Computed values

compound; space group; system; method; remark; density of electronic states g(E) within roughly 0.4 eV on either side of the Fermi level [states/eV per atom]
Sr2HfAlO6; Fm-3m; -; HSEsol; -; 0.368
La6AuGa; C2/m; Zn_{Ga}, 1 out of 4; GGA-PBEsol; -; 1.225
Sc6IrAg5; Cmmm; -; r²SCAN+D3(BJ)+SOC; -; 0.719
Ti2PdN; P63/mmc; -; LDA; -; 0.791
La2Au; Pnma; -; GGA-PBEsol; -; 1.015
C14 Laves phase YbCd2; -; V_{Cd}⁰ (12-fold site), cell size N_atoms = 36; r²SCAN; doubtful; 3.669
Hf2Zr3Sb3; P63/mcm; neutral H interstitial, 32-atom cell; r²SCAN+D3(BJ)-ATM; -; 0.695
tantalum disulphide; R-3m; -; LAK; -; 0.453